First-principles data

Q: What does PBE give for In$_{7}$YN$_{8}$ (Cmmm) (remark: doubtful: it includes the strain energy of another functional's geometry)?
A: The enthalpy of formation is -0.12 eV atom⁻¹.

Task: estimate the PBE result for PtIrAl (P3m1).
Answer: enthalpy of formation -0.53 eV atom⁻¹

Q: What does AM05 give for Ge3In2O6 (I4/mmm) (remark: doubtful: it includes the strain energy of another functional's geometry)?
A: The enthalpy of formation is -0.86 eV atom⁻¹.

Task: estimate the vdW-DF-cx result for Al3As2Sb (P3m1) (remark: doubtful: it includes the strain energy of another functional's geometry).
Answer: enthalpy of formation -0.34 eV atom⁻¹

Q: What does r2SCAN give for BaBe3O4 (P-62c) (remark: doubtful: it includes the strain energy of another functional's geometry)?
A: The enthalpy of formation is -2.96 eV atom⁻¹.

Task: estimate the r2SCAN result for hexagonal WSi$_{2}$ (P6$_{2}$22).
Answer: enthalpy of formation -0.24 eV atom⁻¹
When WSi2 (I4/mmm) is measured, the formation enthalpy is -22.168 kcal/mol (298 K).

Task: estimate the PBE result for WNb$_{2}$Cr$_{3}$N$_{6}$ (Cmmm) (remark: doubtful: it includes the strain energy of another functional's geometry).
Answer: enthalpy of formation -0.52 eV atom⁻¹

Task: estimate the r2SCAN result for Ti2WMoAl12 (P4/mmm) (remark: doubtful: it includes the strain energy of another functional's geometry).
Answer: enthalpy of formation -0.36 eV atom⁻¹

Task: estimate the PBE result for Ga$_{2}$Ni$_{9}$Nb (P4/mmm) (remark: doubtful: it includes the strain energy of another functional's geometry).
Answer: enthalpy of formation -0.31 eV atom⁻¹

Task: estimate the r2SCAN+D3(BJ) result for GaPbAg$_{4}$La$_{2}$ (R$\bar{3}$m) (remark: doubtful: it includes the strain energy of another functional's geometry).
Answer: enthalpy of formation -0.32 eV atom⁻¹

Q: What does PW91 give for Ti$_{2}$HfPb$_{3}$O$_{9}$ (Pmm2)?
A: The enthalpy of formation is -2.50 eV atom⁻¹.

Q: What does r2SCAN give for AlNbO4 (P-4m2)?
A: The enthalpy of formation is -2.94 eV atom⁻¹.